compound  symmetry  case  method  remark  result
Rh2Si  Pnma  Co2Si-type structure, axes b < a < c, in tension along [001], other stresses relaxed  DFT-r2SCAN  this method missed its lab check  ideal strength in tension (first peak of the true stress vs. strain curve) 11.2 GPa; σ_ideal/E 0.071
cobalt monoaluminide  Pm-3m, no. 221  under a constant hydrostatic pressure of 4 GPa, in tension along [111], other stresses relaxed, stress and strain counted from the hydrostatic state  DFT-r2SCAN  not checked against measurements; run without spin, though a magnetic state lies lower at the highest stress  ideal strength in tension (first peak of the true stress vs. strain curve) 36.3 GPa; critical engineering strain εc at peak tensile stress 27.5 %
copper  Fm-3m, no. 225  ordered alloy with lead at a site fraction x = 1/16 on the copper sublattice, neutral Cu15Pb cell of symmetry Im-3m, in tension along [110], other stresses relaxed  DFT-PBEsol  not checked against measurements; earlier instabilities weren't tested  ideal strength in tension (first peak of the true stress vs. strain curve) 3.84 GPa; critical engineering strain εc at peak tensile stress 6.8 %; change in ideal tensile strength relative to the pure host -32.3 %
nickel monoaluminide  Pm-3m, no. 221  in tension along [210], other stresses relaxed  DFT-r2SCAN  this method missed its lab check; in r2SCAN an instability sets in before the peak  ideal strength in tension (first peak of the true stress vs. strain curve) 26.2 GPa; σ_ideal/E 0.155
InAs  F-43m  in tension along [221], other stresses relaxed  DFT-PBEsol  the same calculation in r2SCAN missed its lab check  ideal strength in tension (first peak of the true stress vs. strain curve) 9.28 GPa
indium monophosphide  F-43m, no. 216  ordered alloy with beryllium at a site fraction x = 1/8 on the indium sublattice, neutral In7BeP8 cell of symmetry F-43m, in tension along [111], other stresses relaxed  HSE06 on r²SCAN geometries  not checked against measurements; a rough estimate, from a coarse k-mesh; earlier instabilities weren't tested  ideal tensile strength estimated at the r2SCAN peak strain 10.9 GPa
germanium  Fd-3m, no. 227  ordered alloy with gallium at a site fraction x = 1/16 on the germanium sublattice, neutral Ge15Ga cell of symmetry R3m, in tension along [111], other stresses relaxed  DFT-r2SCAN  not checked against measurements; earlier instabilities weren't tested  ideal strength in tension (first peak of the true stress vs. strain curve) 14.9 GPa; critical engineering strain εc at peak tensile stress 18.6 %; change in ideal tensile strength relative to the pure host 2.6 %
platinum dialuminide  Fm-3m, no. 225  fluorite-type structure, under a constant hydrostatic pressure of 8 GPa, in tension along [100], other stresses relaxed, stress and strain counted from the hydrostatic state  RPBE  not checked against measurements; in r2SCAN an instability sets in before the peak  ideal strength in tension (first peak of the true stress vs. strain curve) 40.5 GPa; critical engineering strain εc at peak tensile stress 55 %
Al3Sc  Pm-3m  L12 structure, under a constant hydrostatic pressure of 8 GPa, in tension along [100], other stresses relaxed, stress and strain counted from the hydrostatic state  DFT-PBEsol  not checked against measurements; in r2SCAN an instability sets in before the peak  ideal strength in tension (first peak of the true stress vs. strain curve) 26.3 GPa; critical engineering strain εc at peak tensile stress 47.5 %